| crystal | space group | case | theory | remark | result |
|---|---|---|---|---|---|
| Co | Fm3̄m | Ar trapped at a vacancy, FM order, CN(Ar–Co) = 12 | RPBE | rough, from a coarse k-mesh | trace of the relaxation volume tensor 11.9 Å^3 |
| hexagonal La₂O₃ | - | Y_{La}-Zr_{La} complex, charge-state-specific ground-state geometry | HSE06 | not checked against measurements | relaxation volume at charge -1, Fermi level at the top of the valence band -5.0 Å^3; trace of the relaxation volume tensor for q = -1, EF at the CBM -5.8 Å^3; slope of defect formation energy vs. (001) biaxial tensile strain, charge state -1, Fermi level at VBM 113 meV/%; lowest slope of formation energy vs. tensile strain among defect orientations, uniaxial stress along [100], charge -1, Fermi level at the valence band maximum -49 meV/%; max ∂E_form/∂ε for [100] uniaxial stress, tension positive, maximum taken over orientations, charge state q = -1, εF = VBM 53 meV/% |
| B1 TaC | - | Au_{Ta} | PBEsol | not checked against measurements | trace of the relaxation volume tensor 3.8 Å^3; strain derivative of the formation energy under tensile biaxial strain in the (001) plane -136 meV/%; slope of defect formation energy vs. axial tensile strain, uniaxial stress in the [100] direction -58 meV/% |
| m-HfO₂ | - | Si_{Hf}-Ta_{Hf} complex, charge-state-specific ground-state geometry | HSE06 | not checked against measurements | relaxation volume at charge -1, Fermi level at the top of the valence band 4.4 Å^3; trace of the relaxation volume tensor for q = -1, EF at the CBM 4.3 Å^3; slope of defect formation energy vs. (001) biaxial tensile strain, charge state -1, Fermi level at VBM 16 meV/%; rate of change of formation energy with axial tensile strain, stress applied along [100] only, charge -1, electron chemical potential at the valence band maximum -107 meV/% |
| cuprite Cu₂O | - | Zn_{Cu}-V_{O} complex, charge-state-specific ground-state geometry | HSE06 | not checked against measurements | relaxation volume at charge -1, Fermi level at the top of the valence band -11.4 Å^3; trace of the relaxation volume tensor for q = -1, EF at the CBM -15.3 Å^3; (dE_f/dε_∥)_min over orientations, (001) biaxial strain, tension positive, q = -1, EF = E_VBM 17 meV/%; maximum dE_f/dε over defect orientations for biaxial tensile strain in the (001) plane, q = -1, EF at the VBM 35 meV/%; lowest slope of formation energy vs. tensile strain among defect orientations, uniaxial stress along [110], charge -1, Fermi level at the valence band maximum -9 meV/%; max ∂E_form/∂ε for [110] uniaxial stress, tension positive, maximum taken over orientations, charge state q = -1, εF = VBM 20 meV/% |
| alpha-Al2O3 | R-3c | interstitial Pt, in the lowest form on its migration path | r2SCAN | a rival form or path lies close; not checked against measurements | relaxation volume at charge +2, Fermi level at the top of the valence band 23.2 Å^3; trace of the relaxation volume tensor for q = +2, EF at the CBM 39.1 Å^3 |
| Al3 Ti1 | I4/mmm | iodine hopping between interstitial positions, between jumps I replaces a lattice Al and forces it out, taken at the rate-limiting saddle for 3D migration, where I adjoins 5 Al and 4 Ti and host Al lies off the regular sites | r2SCAN | rough, from a coarse k-mesh | trace of the relaxation volume tensor 35.9 Å^3 |
| quartz (SiO₂) | P3₂21 | Ga_{Si}-N_{O} complex, charge-state-specific ground-state geometry | HSE06 | depends on the cell's size; not checked against measurements | relaxation volume at charge +1, Fermi level at the top of the valence band -5.6 Å^3; trace of the relaxation volume tensor for q = +1, EF at the CBM 11.2 Å^3 |